amorphous In-Ga-Zn oxide (In:Ga:Zn = 2:1:1), O atom (bonded to 3 In and 1 Zn; to 2 In and 1 Zn without the defect; 3.32 Å from the defect) at an O vacancy (charge +2; the missing O was bonded to 3 In and 1 Zn; nearest metals In at 2.1 Å, In at 2.4 Å, Zn at 2.5 Å, In at 2.8 Å and Zn at 3.1 Å)
functional: r²SCAN
remark: such values missed their lab check; a learned potential made the glass; includes a lasting rearrangement of the glass
oxygen-17 quadrupolar coupling C_Q: 3.86 MHz
η (EFG): 0.79